{"formula": "TaAu2Cu", "sg": "P4/mmm, no. 123", "xc": "PET-OMat-S (machine-learned potential)", "lowest ω_opt(Γ) (< 0 if imaginary) [cm-1]": 75.98}
{"formula": "Pd5AuSn4", "sg": "Immm, no. 71", "xc": "DFT-r2SCAN", "volume [Å³/atom]": 19}
{"formula": "SbSe2", "sg": "C2/m, no. 12", "case": "started as C2", "xc": "PET-MAD-S 1.6 (machine-learned potential)", "remark": "doubtful: it includes the strain energy of another functional's geometry", "enthalpy of formation [eV/atom]": -0.2}
{"formula": "L12 NbRu3", "sg": "Pm-3m, no. 221", "case": "-2.4% uniaxial strain along [110]", "xc": "SCAN", "DOS within ~0.2 eV of EF [states/eV per atom]": 1.073, "mean magnitude of the group velocity on the Fermi surface [10⁵ m/s]": 4.845}
{"formula": "CrBrI2", "sg": "Amm2, no. 38", "xc": "DFT-HSE06", "remark": "not the ground state; doubtful: it includes the strain energy of another functional's geometry", "enthalpy of formation [eV/atom]": -0.9}
{"formula": "In3GaAs2Sb2", "sg": "Pmm2, no. 25", "xc": "optB88-vdW", "remark": "doubtful: it includes the strain energy of another functional's geometry", "enthalpy of formation [eV/atom]": -0.2}
{"formula": "LaFe", "sg": "Cmcm", "xc": "DFT-PBEsol", "remark": "doubtful: it relaxed to a cell whose proportions differ from the given one's by over 8%", "volume [Å³/atom]": 22}
{"formula": "HgZn4S2Se3", "sg": "R3m, no. 160", "xc": "SevenNet-l3i5 (machine-learned potential)", "lowest ω_opt(Γ) (< 0 if imaginary) [cm-1]": 25.30}
{"formula": "SrPtF6", "sg": "Fm-3m, no. 225", "case": "+1.5% biaxial strain in the (001) plane", "xc": "DFT-HSE06", "calculated direct gap Eg,dir [eV]": 4.848, "strain energy per atom [meV per atom]": 2.962, "average of the two in-plane principal stresses (tension taken as positive) [GPa]": 1.848}
{"formula": "baddeleyite TiO2", "case": "+3% uniaxial strain along [010]", "observed": "unstrained TiO2 (anatase, I41/amd): electron mass 1 m_e (single crystal)", "xc": "DFT-HSE06", "electron band mass [m0]": 1.53}
{"formula": "Sc3PtAu2", "sg": "P4/mmm, no. 123", "xc": "DFT-r2SCAN", "volume [Å³/atom]": 19}
{"formula": "TaWN2", "sg": "P-6m2, no. 187", "case": "-3.6% biaxial strain in the (0001) plane", "xc": "DFT-PBEsol", "remark": "without LO-TO splitting", "highest optical phonon frequency at Γ [cm-1]": 565}